Simulation summary

1. NbS [P3m1], Cr substituting for Nb, 1 in 18: HSEsol density of states within about 0.4 eV of the Fermi level 0.442 states/eV per atom, spin polarisation near the Fermi level -3.49 %, net spin moment of the cell 3.69 μB, largest spin moment on one atom 3.622 μB
2. cubic GaInHf6N [F-43m]: LDA density of states within about 0.4 eV of the Fermi level 0.771 states/eV per atom
3. A15 V3Si [Pm-3n]: HSE06 density of states within about 0.4 eV of the Fermi level 0.962 states/eV per atom
4. orthorhombic Ir2Si [Pnma], Cu on the Si site, 1 in 8: r²SCAN density of states within about 0.4 eV of the Fermi level 0.493 states/eV per atom
5. hexagonal MoP [P-6m2], Zn on the Mo site, 1 in 27: r²SCAN density of states within about 0.4 eV of the Fermi level 0.383 states/eV per atom
6. monoclinic Ti3Nb2C5 [C2/m], neutral H at an interstitial site, 30-atom cell: SCAN+rVV10 density of states within about 0.4 eV of the Fermi level 0.278 states/eV per atom
7. Sr2Rh3PtGa4 [P-4m2], Zn substituting for Ga (site 2 of 3), 1 in 16: r²SCAN density of states within about 0.4 eV of the Fermi level 0.384 states/eV per atom
8. Cu7In6 [R-3m]: PBEsol density of states within about 0.4 eV of the Fermi level 0.330 states/eV per atom
9. A15 PdV3 [Pm-3n]: r2SCAN+SOC density of states within about 0.4 eV of the Fermi level 1.270 states/eV per atom
10. cubic TiMg7H16 [Fm-3m], neutral native Mg interstitial, 24-atom cell: r²SCAN density of states within about 0.4 eV of the Fermi level 0.076 states/eV per atom, net spin moment of the cell 0.141 μB
11. monoclinic BiY4As2Se [P2/m], neutral Se-on-As antisite defect (site 2 of 2), 32-atom cell: r2SCAN+SOC density of states within about 0.4 eV of the Fermi level 0.294 states/eV per atom
12. tetragonal Ir8PdTi23 [I-4m2]: HSE06 density of states within about 0.4 eV of the Fermi level 0.821 states/eV per atom
13. orthorhombic SnPdCu2 [Pmn21], neutral Pd-on-Cu antisite defect (site 2 of 2), 32-atom cell: HSE06 density of states within about 0.4 eV of the Fermi level 0.281 states/eV per atom
14. tetragonal BiMg2O4 [I41/amd], neutral vacancy on the Bi sublattice, 28-atom cell: HSEsol (remark: doubtful: the run may have ended in a false, metastable or unconverged electronic or spin state) density of states within about 0.4 eV of the Fermi level 0.263 states/eV per atom
15. orthorhombic MoW2Ta3 [Cmmm], neutral vacancy on the W sublattice (site 3 of 3), 36-atom cell: N12 density of states within about 0.4 eV of the Fermi level 0.821 states/eV per atom
16. orthorhombic Ni3CoMn4 [Fmm2]: r²SCAN (remark: not the ground state; doubtful) density of states within about 0.4 eV of the Fermi level 1.308 states/eV per atom, shear modulus (Hill average) 124.4 GPa, Young's modulus (Hill average) 325.7 GPa, highest zone-centre vibration of the computed cell 319.3 cm⁻¹, Poisson's ratio (Hill average) 0.309, longitudinal speed of sound in a polycrystal 6.994 km/s
17. orthorhombic ZnPd8Mg2 [Cmmm]: r2SCAN+SOC density of states within about 0.4 eV of the Fermi level 0.693 states/eV per atom
18. Sc12ZrIn3 [P4/mmm], Sn substituting for In (site 2 of 2), 1 in 6: mBEEF density of states within about 0.4 eV of the Fermi level 1.336 states/eV per atom
19. tetragonal Ga2Ti6C [P4/mmm], neutral vacancy on the Ti sublattice (12-fold site), 36-atom cell: HSEsol density of states within about 0.4 eV of the Fermi level 0.632 states/eV per atom
20. PtCoCu2Al4 [I4/mmm]: r²SCAN density of states within about 0.4 eV of the Fermi level 0.379 states/eV per atom, energy of mixing from PtCu3Al4 and PtCo3Al4 in the Im-3m structure 12.82 meV/atom
21. trigonal Cu2AgCo2 [P3m1]: AM05 density of states within about 0.4 eV of the Fermi level 0.750 states/eV per atom, spin polarisation near the Fermi level -52.11 %, largest spin moment on one atom 1.621 μB
22. Sc2Zr3Zn2 [R3m], neutral Zr-on-Sc antisite (6-fold site), 28-atom cell: HSE06 density of states within about 0.4 eV of the Fermi level 0.514 states/eV per atom
23. hexagonal VZr3C2 [P63/mmc], neutral native Zr interstitial, 36-atom cell: HSE06 (remark: not the ground state) density of states within about 0.4 eV of the Fermi level 0.358 states/eV per atom, spin polarisation near the Fermi level -6.67 %, net spin moment of the cell 9.989 μB, largest spin moment on one atom 2.280 μB
24. γ-Nb4N3 [I4/mmm], Mg on the Nb site (5-fold site), 25% Mg: PBEsol density of states within about 0.4 eV of the Fermi level 0.346 states/eV per atom
25. CuZnBi [F-43m]: MVS density of states within about 0.4 eV of the Fermi level 0.284 states/eV per atom
26. tetragonal Ni2PdRhGe2 [P4mm], neutral vacancy on the Ge sublattice (next to 4 Ni, 1 Pd and 4 Rh), 24-atom cell: PBEsol density of states within about 0.4 eV of the Fermi level 0.771 states/eV per atom
27. rhombohedral Ni2PdSi4 [R-3m], Ga on the Si site (9-fold site), 1 in 16: r²SCAN density of states within about 0.4 eV of the Fermi level 0.267 states/eV per atom
28. orthorhombic SnMnSb2O8 [Cmmm]: r²SCAN (remark: not the ground state) density of states within about 0.4 eV of the Fermi level 0.155 states/eV per atom, spin polarisation near the Fermi level 89.32 %, largest spin moment on one atom 4.236 μB
29. cubic GaCuGe [F-43m], Cd on the Ga site, 1 in 8: LDA+SOC density of states within about 0.4 eV of the Fermi level 0.352 states/eV per atom
30. La4RuCuAu2 [Pmm2]: r²SCAN density of states within about 0.4 eV of the Fermi level 0.755 states/eV per atom, shear modulus (Hill average) 17.70 GPa, Young's modulus (Hill average) 48.63 GPa, energy of mixing from La4RuCu3 and La4RuAu3 in the Pmm2 structure 2.901 meV/atom, Poisson's ratio (Hill average) 0.373, longitudinal speed of sound in a polycrystal 3.151 km/s
31. A15-type V3Ge, Pb on the vanadium site, 1 in 24: HSE06 density of states within about 0.4 eV of the Fermi level 0.521 states/eV per atom
32. L10 PtCo, Rh on the Pt site, 1 in 16: PBEsol density of states within about 0.4 eV of the Fermi level 1.183 states/eV per atom, spin polarisation near the Fermi level -50.39 %, net spin moment of the cell 36.06 μB, largest spin moment on one atom 1.878 μB